formula & space group & case & method & remark & enthalpy of formation [eV per atom] \\
\hline
rhombohedral Au2Ta3W3 & R32, rhombohedral & 1 + 1 superlattice & PBEsol & - & 0.11 \\
tetragonal AuCuGaLaSn & P4/nmm, tetragonal & 1 + 1 superlattice & WC & doubtful: it includes the strain energy of another functional's geometry & -0.60 \\